Calculated properties

[r2SCAN+rVV10] RbGaTe2 (I4/mcm): CBM effective mass = 0.31 mₑ
[r²SCAN] Na4CaU3N8 (R-3m): CBM effective mass = 8.50 mₑ